Computed values

evGW0 from r²SCAN run on LiMg2Al2PTe4 (P21) finished: least direct gap by evGW0 = 4.08 eV
evGW0 from r²SCAN run on B2CS (I-42d) finished: least direct gap by evGW0 = 2.58 eV
evGW0 from r²SCAN run on Li2HgSiO4 (Pmn21) finished: least direct gap by evGW0 = 4.65 eV
evGW0 from r²SCAN run on anatase titanium dioxide (I41/amd) finished: least direct gap by evGW0 = 4.52 eV; vs measured: smallest direct gap 3.5 eV (anatase)
evGW0 from r²SCAN run on tantalum oxyphosphate (Pnma) finished: least direct gap by evGW0 = 6.16 eV
evGW0 from r²SCAN run on Mg3Nb4O12F2 (C2/c) finished: least direct gap by evGW0 = 5.96 eV
evGW0 from r²SCAN run on Ca2SeS (P-6m2) finished: least direct gap by evGW0 = 5.05 eV
evGW0 from r²SCAN run on Zn4Be3H4Te5 (P1) finished: least direct gap by evGW0 = 3.33 eV
evGW0 from r²SCAN run on ordered MgSe0.5S1.5 (P21) finished: least direct gap by evGW0 = 4.28 eV
evGW0 from r²SCAN run on double perovskite strontium aluminum niobate finished: least direct gap by evGW0 = 5.41 eV
evGW0 from r²SCAN run on ordered Mg0.75Zn0.25O (Pm-3m) finished: least direct gap by evGW0 = 6.71 eV
evGW0 from r²SCAN run on InAl3P4 (P63mc) finished: least direct gap by evGW0 = 2.68 eV